Simulation summary

With PET-OMat-S (machine-learned potential), we obtain for Li3Cl2Br (No. 139) a volume of 18.4 Å³ per atom. Calculations on Ga2PtPd5 (No. 139) with PBE yield a volume of 15.1 Å³ per atom.